Simulation summary

crystal; case; method; remark; ¹⁷O C_Q [MHz]
underdense amorphous InGaZnO4 of density 5.24 g/cm³; "O atom (bonded to 1 In, 1 Ga and 2 Zn; to 2 In and 2 Zn without the defect; 2.26 Å from the defect) at an O vacancy (charge +2; the missing O was bonded to 2 Ga and 1 Zn; nearest metals Zn at 2.3 Å, Ga at 2.5 Å, Ga at 2.7 Å, In at 3.3 Å and Ga at 3.8 Å)"; HSE06 on r²SCAN geometries; "such values missed their lab check; a learned potential made the glass; includes a lasting rearrangement of the glass"; 2.25